{"compound": "amorphous silicon nitride with excess silicon and 13 at.% incorporated H (SiN:H, simulated as Si52N56H16)", "system": "reaction Si-H + H2 → Si-H + H2 of one molecule with one Si-H bond, at one 1.49 Å bond picked for a low transition state, with the attacked Si bonded to 1 H, 2 N and 1 Si, and the leaving H to 1 Si", "method": "r²SCAN+rVV10", "remark": "the glass is a bond-switching model", "zero-point contribution to the precursor-state energy (referenced to the gas-phase molecule and pristine glass) [eV]": 0.05}